DFT-r2SCAN gives an In atom (bonded to 4 O; 2.90 Å from the defect) at an O vacancy holding one H (charge +1; as H on metal; the missing O was bonded to 3 In and 1 Zn; nearest metals In at 1.8 Å, In at 2.5 Å, In at 2.8 Å, In at 2.9 Å and Zn at 3.0 Å) in a-InGaZnO4 at a low density of 5.53 g/cm³ (remark: such values missed their lab check, which had only other elements; a learned potential made the glass) a quadrupole coupling C_Q of ¹¹⁵In of 187 MHz and a field-gradient asymmetry η of 0.24.

HSE06 on r2SCAN geometries gives an In atom (bonded to 5 O; to 6 O without the defect; 2.66 Å from the defect) at an O vacancy (charge 0; the missing O was bonded to 3 In and 1 Zn; nearest metals In at 1.7 Å, In at 1.8 Å, In at 2.7 Å, Zn at 2.7 Å and In at 3.6 Å) in amorphous In-Ga-Zn-O (In:Ga:Zn = 5:1:3) (remark: such values missed their lab check, which had only other elements; a learned potential made the glass; the sign means little, as η is near 1) a quadrupole coupling C_Q of ¹¹⁵In of -190 MHz.